Calculated properties

According to r2SCAN-D4//ωB97X-D3(BJ), the gas-phase dissociation BBr3(NHMe2) → BBr2(NHMe2) + Br (remark: not checked against measurements) has a bond cleavage energy at 0 K of 3.96 eV.
At the CCSD(T)//ωB97X-D3(BJ) level, the gas-phase dissociation GaBr3(NHMe2) → GaBr3 + HNMe2 (remark: not checked against measurements) shows a bond cleavage energy at 0 K of 1.62 eV.
At the CCSD(T)//ωB97X-D3(BJ) level, the gas-phase dissociation Ge(OEt)2 → Ge(OEt) + OEt (remark: not checked against measurements; a structure keeps a stray imaginary mode) shows a bond cleavage energy at 0 K of 4.04 eV.
According to CCSD(T)//ωB97X-D3(BJ), the gas-phase dissociation Mg(EtCp)(OH) → Mg(OH) + EtCp (remark: not checked against measurements) has a bond cleavage energy at 0 K of 3.52 eV.
According to CCSD(T)//ωB97X-D3(BJ), the gas-phase dissociation Hf(NH2)3(NMe2) → Hf(NH2)3 + NMe2 (remark: not checked against measurements) has a bond cleavage energy at 0 K of 4.09 eV.
At the PBE0-D3(BJ)//ωB97X-D3(BJ) level, the gas-phase dissociation GeH3(hmds) → GeH2(hmds) + H (hmds: bis(trimethylsilyl)amido) (remark: not checked against measurements) shows a bond cleavage energy at 0 K of 3.32 eV.
At the CCSD(T)//ωB97X-D3(BJ) level, the gas-phase dissociation GaCl(NEt2) → GaCl + NEt2 (remark: not checked against measurements) shows a bond cleavage energy at 0 K of 0.90 eV.
At the B2GP-PLYP-D3(BJ)//ωB97X-D3(BJ) level, the gas-phase reaction AlCl₂[N(SiMe3)2] → AlCl₂ + N(SiMe3)2 (hmds: bis(trimethylsilyl)amido) (remark: not checked against measurements) shows a bond cleavage energy at 0 K of 4.94 eV.
At the CCSD(T)//ωB97X-D3(BJ) level, the gas-phase dissociation Al(NMe2)3 → Al(NMe2)2 + NMe2 (remark: not checked against measurements) shows a bond cleavage energy at 0 K of 4.02 eV.
At the r2SCAN-D4//ωB97X-D3(BJ) level, the gas-phase dissociation MoCl5(OSiMe3) → MoCl4(OSiMe3) + Cl (remark: not checked against measurements) shows a bond cleavage energy at 0 K of 1.75 eV.
According to ωB97M-V//ωB97X-D3(BJ), the gas-phase dissociation SbMe2Ph → SbMe2 + Ph (remark: not checked against measurements) has a bond cleavage energy at 0 K of 2.96 eV.
According to PBE0-D3(BJ)//ωB97X-D3(BJ), the gas-phase dissociation LaCl2(OtBu) → LaCl2 + OtBu (remark: not checked against measurements) has a bond cleavage energy at 0 K of 4.91 eV.
At the r2SCAN-D4//ωB97X-D3(BJ) level, the gas-phase dissociation Hf(OMe)4(thf) → Hf(OMe)4 + THF (thf: tetrahydrofuran) (remark: not checked against measurements) shows a bond cleavage energy at 0 K of 0.55 eV.
At the B2GP-PLYP-D3(BJ)//ωB97X-D3(BJ) level, the gas-phase dissociation VCl3(NEt2) → VCl2(NEt2) + Cl (remark: not checked against measurements; spin-contaminated; a structure keeps a stray imaginary mode) shows a bond cleavage energy at 0 K of 2.75 eV.
According to PBE0-D3(BJ)//ωB97X-D3(BJ), the gas-phase dissociation S(OH)(OtBu) → S(OH) + OtBu (remark: not checked against measurements) has a bond cleavage energy at 0 K of 2.69 eV.
According to ωB97M-V//ωB97X-D3(BJ), the gas-phase dissociation BH2(NiPr2) → BH(NiPr2) + H (remark: not checked against measurements) has a bond cleavage energy at 0 K of 4.55 eV.